Simulation summary

Ca₂Ti₃O₈ (C2/m) by r²SCAN+U+rVV10 → calculated density 3.67 g cm⁻³, decomposition energy (negative if stable) 18 meV/atom
NiAs-type AuSn by r2SCAN → calculated density 11.39 g cm⁻³, decomposition energy (negative if stable) -33 meV/atom, cohesive energy of the solid 3.47 eV per atom, DOS at the Fermi level 0.32 per eV per atom [experimental value: density 11.6 g/cm³ (NiAs type)]
Ca₂Ge₂As₃P (C2) by r2SCAN → calculated density 3.99 g cm⁻³, decomposition energy (negative if stable) 111 meV/atom, cohesive energy of the solid 3.60 eV per atom
FeCo3Al2 (P4/mmm) by r²SCAN+rVV10 → calculated density 7.00 g cm⁻³, decomposition energy (negative if stable) 22 meV/atom, cohesive energy of the solid 4.98 eV per atom, DOS at the Fermi level 0.21 per eV per atom
Ag2ZnGeS4 (I-42m) by r²SCAN+rVV10 → calculated density 4.74 g cm⁻³, decomposition energy (negative if stable) 30 meV/atom, cohesive energy of the solid 3.49 eV per atom [experimental value: Ag2ZnGeS4 (tetragonal): density 4.6799 g/cm³ (calculated from X-ray cell)]
MgAg₃In₃ (R3̄) by r2SCAN → calculated density 7.40 g cm⁻³, decomposition energy (negative if stable) 26 meV/atom, cohesive energy of the solid 2.59 eV per atom, DOS at the Fermi level 0.24 per eV per atom
SnWO₄ (stannous tungstate) (Pnna) by r2SCAN → calculated density 7.36 g cm⁻³, decomposition energy (negative if stable) 2 meV/atom, cohesive energy of the solid 5.79 eV per atom
spinel zinc cobaltite by r2SCAN → calculated density 6.27 g cm⁻³, decomposition energy (negative if stable) -58 meV/atom, cohesive energy of the solid 4.68 eV per atom
Ba₁₂Ir₂Au₅ (C2/m) by r2SCAN → calculated density 6.24 g cm⁻³, decomposition energy (negative if stable) 22 meV/atom, cohesive energy of the solid 3.44 eV per atom, DOS at the Fermi level 0.61 per eV per atom
La₃AsS₆ (Cmc2₁) by r²SCAN+rVV10 → calculated density 4.20 g cm⁻³, decomposition energy (negative if stable) 69 meV/atom, cohesive energy of the solid 5.32 eV per atom
Zr₃Ga₂ (P4/mbm) by r2SCAN → calculated density 6.86 g cm⁻³, decomposition energy (negative if stable) -10 meV/atom, cohesive energy of the solid 5.16 eV per atom, DOS at the Fermi level 0.66 per eV per atom
Sc3Zn3N (Fd-3m) by r2SCAN → calculated density 5.31 g cm⁻³, decomposition energy (negative if stable) -3 meV/atom, cohesive energy of the solid 3.96 eV per atom, DOS at the Fermi level 0.41 per eV per atom
Fe2P-type dimanganese phosphide (P6̄2m) by r2SCAN → calculated density 6.26 g cm⁻³, decomposition energy (negative if stable) 13 meV/atom, cohesive energy of the solid 3.82 eV per atom, DOS at the Fermi level 0.48 per eV per atom [experimental value: density 6.32 g/cm³ (Fe2P type)]
Heusler Co2MnGa (Fm-3m) by r2SCAN → calculated density 8.81 g cm⁻³, decomposition energy (negative if stable) -1 meV/atom, cohesive energy of the solid 4.09 eV per atom, DOS at the Fermi level 0.59 per eV per atom
ScCoP (Pnma) by r2SCAN → calculated density 5.46 g cm⁻³, decomposition energy (negative if stable) -21 meV/atom, cohesive energy of the solid 5.20 eV per atom, DOS at the Fermi level 0.30 per eV per atom
Sr₂FePdO₆ (P2₁/c) by r²SCAN+U → calculated density 5.98 g cm⁻³, decomposition energy (negative if stable) 39 meV/atom, DOS at the Fermi level 0.80 per eV per atom
Heusler ScNi₂In by r2SCAN → calculated density 7.62 g cm⁻³, decomposition energy (negative if stable) 4 meV/atom, DOS at the Fermi level 0.58 per eV per atom
LiC₂O₂ (C2/m) by rev-vdW-DF2 → calculated density 1.89 g cm⁻³, decomposition energy (negative if stable) 276 meV/atom
ErCrO4 (I41/a) by r²SCAN+U → calculated density 6.87 g cm⁻³, decomposition energy (negative if stable) 10 meV/atom
Ge₃P₄ (P4̄3m) by r2SCAN → calculated density 3.98 g cm⁻³, decomposition energy (negative if stable) 45 meV/atom, cohesive energy of the solid 3.57 eV per atom
CoZn₄ (I4/m) by r2SCAN → calculated density 8.21 g cm⁻³, decomposition energy (negative if stable) 40 meV/atom, cohesive energy of the solid 2.15 eV per atom, DOS at the Fermi level 0.14 per eV per atom
NbVP (Pnma) by r2SCAN → calculated density 6.94 g cm⁻³, decomposition energy (negative if stable) -87 meV/atom, cohesive energy of the solid 5.82 eV per atom, DOS at the Fermi level 0.60 per eV per atom
FeSi-type chromium monosilicide, no spin by r2SCAN → calculated density 5.62 g cm⁻³, cohesive energy of the solid 4.20 eV per atom, DOS at the Fermi level 0.955 per eV per atom [experimental value: CrSi (P213): density 5.43 g/cm³ (pycnometry)]
In₅As₃Se₃ (Cm) by r²SCAN+rVV10 → calculated density 5.42 g cm⁻³, decomposition energy (negative if stable) 17 meV/atom, cohesive energy of the solid 3.26 eV per atom